formula  space group  system  method  remark  surface energy [J/m2]  expt.
tetragonal BaCa2Au2 (1 0 0) surface  I4/mmm  4.8 Å thin film  r2SCAN meta-GGA  -  0.46  -
monoclinic Au2Ag3In2 (1 0 0) surface  C2/m  9.6 Å thin film  r2SCAN meta-GGA  -  0.77  -
trigonal WCuAl (0001) surface  P3_112  10.6 Å thin film  DFT-LDA  doubtful: it includes the strain energy of another functional's geometry  2.12  -
trigonal WTiSiC3 (11-20) surface  P3m1  9.5 Å thin film  r2SCAN meta-GGA  -  1.97  -
tetragonal Ta2Al (0 0 1) surface  I4_1/amd  19.4 Å thin film  r2SCAN+SOC  -  2.25  -
tetragonal Ni2AgAl3 (1 1 0) surface  P4/mmm  8.1 Å thin film  r2SCAN+rVV10  -  1.71  -
monoclinic Nb2NiAs (0 1 0) surface  P2_1/m  5.4 Å thin film  GGA-PBEsol  -  2.44  -
orthorhombic SrMgSn (1 0 0) surface  Pnma  8.1 Å thin film  DFT-LDA  doubtful: it includes the strain energy of another functional's geometry  1.02  -
tetragonal V5GaAl2 (1 0 0) surface  I4/mmm  7.3 Å thin film  PET-OMat-S (machine-learned potential)  -  1.88  -
tetragonal SrMgAg (1 0 0) surface  P4/nmm  11.3 Å thin film  HSE06 hybrid DFT  doubtful: it includes the strain energy of another functional's geometry  0.60  -
tetragonal Ti4IrRh (1 0 1) surface  P4/mmm  5.8 Å thin film  r2SCAN meta-GGA  -  2.51  -
tetragonal FeCu8 (1 1 0) surface  I4/mmm  10.7 Å thin film  optB88-vdW  not the ground state; doubtful: it includes the strain energy of another functional's geometry  1.87  -
hexagonal SrIn5 (10-10) surface  P6/mmm  9.0 Å thin film  PET-OMAD-S (machine-learned potential)  -  0.61  -
orthorhombic Zr3CoSi2 (0 0 1) surface  Pnma  10.3 Å thin film  SevenNet-l3i5 (machine-learned potential)  -  1.65  -
Ti2CoCu  Fm-3m  (110) surface, 4.2 Å film  GGA-PBEsol  -  1.80  -
hexagonal La2Cu3Ga6 (10-10) surface  P-62m  19.7 Å thin film  HISS  doubtful: it includes the strain energy of another functional's geometry  1.20  -
orthorhombic RbAuSe (1 0 0) surface  Cmcm  13.5 Å thin film  r2SCAN meta-GGA  -  0.19  -
trigonal NbV5 (10-10) surface  P-3m1  14.8 Å thin film  PET-OMat-S (machine-learned potential)  -  2.43  -
hcp Co  P63/mmc  (0001) surface, 13.9 Å film  EAM (force field)  -  2.31  Co (β (HCP), P63/mmc): mean surface energy 2.1 J/m²
tetragonal Sc2Ni2In (1 0 0) surface  P4/mbm  3.5 Å thin film  r2SCAN meta-GGA  -  1.53  -
rhombohedral Li2CaAg2As2 (10-11) surface  R-3m  7.5 Å thin film  r2SCAN+SOC  doubtful: it includes the strain energy of another functional's geometry  0.84  -
tetragonal LaCu2GaGe (1 0 0) surface  P4/nmm  8.4 Å thin film  HSE06 hybrid DFT  doubtful: it includes the strain energy of another functional's geometry  1.36  -
CrAl2  I41/amd  (001) surface, 17.3 Å film  HSE06 hybrid DFT  doubtful: it includes the strain energy of another functional's geometry  1.20  -
orthorhombic VO2 (1 1 0) surface  Cmcm  4.7 Å thin film  PBEsol+SOC  doubtful: it includes the strain energy of another functional's geometry  0.54  -
cubic LiI (1 1 0) surface  Fm-3m  6.3 Å thin film  r2SCAN+rVV10  -  0.34  -
tetragonal CaMgP (1 0 0) surface  I4/mmm  8.2 Å thin film  r2SCAN+D4  -  1.01  -
hexagonal Y6Ga2Al (10-10) surface  P-62m  13.5 Å thin film  r2SCAN meta-GGA  -  0.98  -
orthorhombic Au7Zn2Ga2 (0 1 0) surface  Imm2  6.2 Å thin film  MACE-MPA-0 (machine-learned potential)  -  0.49  -
tetragonal ordered Ta2W0.5Mo0.5 (1 1 0) surface  P4/mmm  6.8 Å thin film  HSE12s+SOC  doubtful: it includes the strain energy of another functional's geometry  3.02  -
hexagonal Zr3Ti3Ge2Si (10-10) surface  P-62m  6.1 Å thin film  GGA-PBEsol  -  2.37  -
cubic TaGe (0 0 1) surface  P2_13  7.6 Å thin film  r2SCAN meta-GGA  -  2.01  -
orthorhombic LaYbO3 (1 0 0) surface  Pnma  6.0 Å thin film  r2SCAN meta-GGA  -  1.15  -